Computed values

reaction MoOF(g) + e⁻ → MoO⁻(g) + F(g) by ωB97M-V//ωB97X-D3(BJ) (remark: not checked against measurements; a ground state's spin is unsure) → 0 K thermochemical threshold energy 4.83 eV
the gas-phase dissociative electron attachment e⁻ + WOBr → WO + Br⁻ by ωB97M-V//ωB97X-D3(BJ) (remark: not checked against measurements; a ground state's spin is unsure) → 0 K thermochemical threshold energy 0.47 eV
dissociative electron attachment to gas-phase Fe(CO)(NO)<sub>2</sub> producing Fe(CO)(NO)⁻ and NO by PBE0-D3(BJ)//ωB97X-D3(BJ) (remark: not checked against measurements) → 0 K thermochemical threshold energy 0.85 eV
gas-phase dissociative ionization e⁻ + TiCpBr2 → TiCpBr + Br⁺ + 2 e⁻ by PBE0-D3(BJ)//ωB97X-D3(BJ) (remark: not checked against measurements) → 0 K thermochemical threshold energy 15.49 eV
electron-impact ion-pair formation of Se⁺ and Cl⁻ from gas-phase SeCl by ωB97M-V//ωB97X-D3(BJ) (remark: not checked against measurements) → 0 K thermochemical threshold energy 8.85 eV
dissociative electron ionisation of an isolated GeCl<sub>3</sub>(NC<sub>4</sub>H<sub>8</sub>) molecule giving neutral GeCl<sub>2</sub>(NC<sub>4</sub>H<sub>8</sub>), Cl⁺ and 2 outgoing electrons, ligand: pyrrolidino by r²SCAN-D4//ωB97X-D3(BJ) (remark: not checked against measurements) → 0 K thermochemical threshold energy 16.69 eV
gas-phase dissociative ionization e⁻ + SnHMe2 → SnMe2⁺ + H + 2 e⁻ by r²SCAN-D4//ωB97X-D3(BJ) (remark: not checked against measurements) → 0 K thermochemical threshold energy 9.60 eV
gas-phase ion-pair formation e⁻ + NHMe → NMe⁺ (rearranged) + H⁻ + e⁻, parent molecule: methylaminyl radical by CCSD(T)//ωB97X-D3(BJ) (remark: not checked against measurements) → 0 K thermochemical threshold energy 10.46 eV
the gas-phase dissociative electron attachment e⁻ + Ir(EtCp)(CO)2 → Ir(CO)2 + EtCp⁻ by PBE0-D3(BJ)//ωB97X-D3(BJ) (remark: not checked against measurements) → 0 K thermochemical threshold energy 2.54 eV
reaction LaCl<sub>3</sub>(AsH<sub>3</sub>)(g) + e⁻ → LaCl<sub>2</sub>(AsH<sub>3</sub>)⁻(g) + Cl(g) by B2GP-PLYP-D3(BJ)//ωB97X-D3(BJ) (remark: not checked against measurements; a ground state's spin is unsure) → 0 K thermochemical threshold energy 4.51 eV
gas-phase dissociative ionization e⁻ + BH3(NCMe) → BH3 + MeCN⁺ + 2 e⁻, NCMe: acetonitrile by B2GP-PLYP-D3(BJ)//ωB97X-D3(BJ) (remark: not checked against measurements) → 0 K thermochemical threshold energy 12.86 eV
e + C(OH) → C+ + OH- + e (ion-pair production, gas phase) by B2GP-PLYP-D3(BJ)//ωB97X-D3(BJ) (remark: not checked against measurements) → 0 K thermochemical threshold energy 15.03 eV
ion-pair process e⁻ + Ir(SiH<sub>3</sub>)(CO)<sub>4</sub> → [Ir(CO)<sub>4</sub>]⁻ + [SiH<sub>3</sub>]⁺ + e⁻ (gas phase) by B2GP-PLYP-D3(BJ)//ωB97X-D3(BJ) (remark: not checked against measurements) → 0 K thermochemical threshold energy 7.95 eV
dissociative electron ionisation of an isolated CHClBr<sub>2</sub> molecule giving neutral CHBr<sub>2</sub>, Cl⁺ and 2 outgoing electrons by PBE0-D3(BJ)//ωB97X-D3(BJ) → 0 K thermochemical threshold energy 16.09 eV
the gas-phase dissociative ionization e⁻ + TeBr(NH2) → TeBr⁺ + NH2 + 2 e⁻ by ωB97M-V//ωB97X-D3(BJ) (remark: not checked against measurements) → 0 K thermochemical threshold energy 10.99 eV
gas-phase dissociative electron attachment e⁻ + Al(iBu)3 → Al(iBu)2 + iBu⁻ by B2GP-PLYP-D3(BJ)//ωB97X-D3(BJ) (remark: not checked against measurements) → 0 K thermochemical threshold energy 3.35 eV